Calculated properties

When a neutral phosphorus vacancy (site 4 of 7) in In7GaP7Sb (#8) (32-atom cell, from the pure elements) is calculated with AM05 (remark: doubtful: it includes the strain energy of another functional's geometry), the E_form is 2.0 eV.
We ran PET-MAD-S 1.6 (machine-learned potential) on a neutral gold vacancy (next to 3 Ba and 6 Mg) in Ba3Mg4Au4 (#71) (33-atom cell, from the pure elements) and found that its E_form is 2.2 eV.
When neutral fluorine in an interstitial position in TlCuSe (#129) (24-atom cell, from the pure elements) is calculated with HSE06 (remark: doubtful: it includes the strain energy of another functional's geometry), the E_form is -2.3 eV.
When a neutral germanium vacancy (site 7 of 7) in Ge7Si5C2 (#160) (42-atom cell, from the pure elements) is calculated with HSE06 (remark: doubtful: it includes the strain energy of another functional's geometry), the E_form is 3.1 eV.